Computed values

With HSE06 hybrid DFT, we obtain for a vacant As site close to the coherent, pseudomorphic Al0.25Ga0.75As/GaAs(001) interface (d = 0.7 Å from interface 1 into GaAs, NN: 4 Ga) (remark: one site in one model; a metastable level; this method missed its lab check) a vertical level above valence band of GaAs (charge +3 to +2) of 0.40 eV, a relaxation energy after the vertical transition (charge +3 to +2) of 0.32 eV and a mass-weighted displacement ΔQ between the charge states (+3/+2) of 5.2 amu^½ Å.

Calculations on As-on-Ga substitution close to the HfO2/GaAs(110) heterointerface (interface 2 (HfO2 at the lower (110) face of GaAs), 1.1 Å into GaAs, bonded to 3 As + 1 O) with HSE06 hybrid DFT (remark: one site in one model; a metastable level; includes a wider rearrangement of the stack; the defect moves or rebonds away from this site; not converged with the cell's size; this method missed its lab check; includes rebonding) yield a vertical level above valence band of GaAs (charge -1 to -2) of 1.70 eV, a relaxation energy after the vertical transition (charge -1 to -2) of 1.09 eV and a mass-weighted displacement ΔQ between the charge states (-1/-2) of 9.0 amu^½ Å.